## ZrSSe, antimony on the sulfur site (Sb_S) in a sheet, 1 of 12 replaced
DFT-r2SCAN results
remark: doubtful
electron work function: 5.96 eV

## alpha-tantalum hemicarbide(11-20) [P-3m1], thickness t = 7.7 Å
DFT-PBE results
remark: doubtful: it includes the strain energy of another functional's geometry
γ_surf: 3.55 J m⁻²

## TiMoN2 [P-6m2]
DFT-PBE results
D(E) averaged from about 0.2 eV below to about 0.2 eV above EF: 0.340 states/eV per atom
mean carrier speed at the Fermi energy: 2.039 10⁵ m/s
Voigt–Reuss–Hill shear modulus: 212.4 GPa
isotropic Young's modulus in the Voigt–Reuss–Hill (VRH) scheme: 518.0 GPa
second-order elastic constant C11: 577.7 GPa
second-order elastic constant C12: 187.5 GPa

## CaAl2Si2-type BaCd2As2 [P-3m1], (10-11) surface, 10.4 Å film
SevenNet-l3i5+D3(BJ) (machine-learned potential) results
γ_surf: 0.80 J m⁻²

## Au3CuIn2, (110)-cut slab, ca. 8 Å thick, outermost indium exchanged for tin
r²SCAN+SOC results
D(E) averaged from about 0.2 eV below to about 0.2 eV above EF: 0.397 states/eV per atom

## ordered Al0.75In0.25P0.5Sb0.5 [Cm]
PBE0 results
computed energy band gap: 2.24 eV

## ordered Hf0.25Ti0.75O2 [Immm], neutral missing titanium atom (V_Ti) (site 1 of 2), calculated in a cell of 36 atoms
rSCAN results
total magnetic moment per cell: 3.916 μ_B
largest on-site spin moment: 0.514 μ_B

## Si8C7N [Fmm2], two dopants in close proximity
PBEsol+D3 results
computed widest DOS gap near the Fermi level EF: 1.025 eV
computed electronic gap between occupied and empty levels: 0.000 eV